Simulation summary

[PBEsol] MnTe (space group P6₃/mmc), shear strain of +1.12% between the [0001] and [11-20] directions: average electron speed at the Fermi level = 3.382 10⁵ m/s, maximum atom-resolved spin moment = 3.746 Bohr magnetons, E_strain = 0.282 meV/atom, shear stress component = 0.369 GPa [lab value: unstrained MnTe (NiAs type, P63/mmc): ordered moment = 5 μB (for Mn)]
[r2SCAN] CoAgAl (space group I4mm), +1.6% uniaxial strain along [001]: average electron speed at the Fermi level = 4.677 10⁵ m/s
[PBEsol] Sc2TeSe (space group R-3m), on the lattice of Bi2TeSe (remark: doubtful): average electron speed at the Fermi level = 2.356 10⁵ m/s
[PBEsol] AuCd (space group Pm-3m), keeping the AuZn lattice (remark: doubtful): average electron speed at the Fermi level = 15.92 10⁵ m/s
[PBEsol] MgPbBi2 (space group P4/mmm), +2.4% biaxial strain in the (001) plane (remark: doubtful): average electron speed at the Fermi level = 8.689 10⁵ m/s, E_strain = 6.098 meV/atom
[PBEsol] zinc-blende MnN, +2% biaxial strain in (110), no Poisson relaxation: average electron speed at the Fermi level = 1.360 10⁵ m/s, E_strain = 13.48 meV/atom, average in-plane stress (tensile positive) = 11.36 GPa
[AM05] TaMo (space group Pm-3m) (remark: doubtful): average electron speed at the Fermi level = 7.938 10⁵ m/s
[PBEsol] ordered Mg₀.₅Zn₀.₅Te (space group R-3m): average electron speed at the Fermi level = 4.535 10⁵ m/s
[rev-vdW-DF2] tetra-auricupride (AuCu) (remark: doubtful): average electron speed at the Fermi level = 9.451 10⁵ m/s
[PBEsol] S (space group Pm-3m) (remark: doubtful): average electron speed at the Fermi level = 15.28 10⁵ m/s
[PBE] GdScTe₂ (space group R-3m): average electron speed at the Fermi level = 3.041 10⁵ m/s, maximum atom-resolved spin moment = 6.841 Bohr magnetons
[SCAN] LaY (space group P-6m2), (0001)-plane biaxial strain: +3.6%: average electron speed at the Fermi level = 2.898 10⁵ m/s, average in-plane stress (tensile positive) = 1.953 GPa
[PBE] alpha-Zr (remark: doubtful): average electron speed at the Fermi level = 3.032 10⁵ m/s
[r2SCAN+rVV10] ZrMoN₂ (space group P-3m1), (11-20)-plane biaxial strain: +3% (remark: doubtful): average electron speed at the Fermi level = 3.167 10⁵ m/s
[PBEsol] TaMoN₂ (space group P4/mmm) (remark: doubtful): average electron speed at the Fermi level = 5.788 10⁵ m/s
[PBE] Co₂OS (space group P-6m2): average electron speed at the Fermi level = 1.854 10⁵ m/s